Calculated properties

At the TASK on r2SCAN geometries level, c-ZnS:Al (F-43m) with Al_Zn on 6.25% of Zn sites, 1.6×10²¹ cm⁻³ (regularly spaced neutral dopants, constrained to the pristine r2SCAN cell, no SO coupling) (remark: the same calculation in HSE06 missed its lab check; the sampled k-points may miss some valleys) shows a m*_opt (electrons) of 0.503 mₑ and an unscreened plasma frequency of 2.09 eV.